DFT (r2SCAN) gives Y2MoAl3 (R-3m) a volume of 20.1 Å³ per atom.
DFT (r2SCAN) predicts that Ti2PtGa2 (P4/mbm) has a volume of 15.8 Å³ per atom.
DFT (r2SCAN) predicts that Pd5GaAl2 (Pbam) has a volume of 14.4 Å³ per atom.
r²SCAN+U+rVV10 gives In2V3Cl8 (C2/m) a volume of 26.5 Å³ per atom.
r²SCAN+rVV10 gives Li2SnI6 (P-31m) a volume of 34.6 Å³ per atom.
DFT (r2SCAN) gives K3NaCu2P2 (Pm) a volume of 24.6 Å³ per atom.
r²SCAN+U gives LiAc2FeO6 (Fm-3m) a volume of 11.8 Å³ per atom.
r²SCAN+rVV10 predicts that Ba4AsSe3 (Pm-3m) has a volume of 36.3 Å³ per atom.